First-principles data

According to LAK, B2Al3N4P (space group I-4m2) has an average volume per atom of 9.9 Å³ per atom.
At the rVV10 level, C28H20N2O2S2 (space group P21/c) (external pressure of 1 GPa) shows a lowest zone-centre optic mode frequency (negative when imaginary) of 33.87 1/cm.